Computed values

At the HISS level, one H2O inserted into the amorphous InGaZnO4 network as either an intact molecule or a pair of hydroxyls (at a site beside a void where it rests at charge 0 as two hydroxyls, with O bonded to Ga at 1.87 Å, In at 2.23 Å, and O bonded to Zn at 1.99 Å, In at 2.12 Å, Fermi level at the conduction band minimum, against water vapour) (remark: a learned potential made the glass; not checked against measurements, and a related check on crystals missed; without dispersion; one site in one model) shows a formation energy (charge 0) of -0.85 eV.
At the r2SCAN ΔSCF on r2SCAN+rVV10 geometries level, a Cl atom (bonded to 3 W of the surface) of the adsorbed product of the step HfCl4 → HfCl3* + Cl* on W(110) (clean surface) (surface coverage 0.88 nm⁻²) (remark: its lab check passed, but had no case like this; the product may have lower forms) shows a core-level Cl 2p3/2 binding energy (from the Fermi level, calibrated to one measured line) of 199.61 eV.
At the r2SCAN-D4/SMD//B3LYP-D4 level, hydrolytic cleavage of the silicon–oxygen bond of the SiO2 model compound Si(OSiH3)3-OSiH3 by H3O⁺ in aqueous acid (associative pathway, second alternative to the lowest one located, 3 additional explicit waters, etchant concentration 1 mol/L) (remark: this method missed its lab check; probably too high, as the hydronium must stay beside the bond) shows a Gibbs energy barrier at 25 °C (largest rise from the reactants or any minimum reached first) of 98.4 kJ/mol.
At the ωB97X-D3(BJ) level, the transition state of the gas-phase ligand exchange SiBr4 + Si2H6 → SiHBr3 + SiH3SiH2Br (singlet path) shows a Si-Br distance (forming bond) of 2.55 Å and a Si-Br Mayer bond order (forming bond) of 0.56.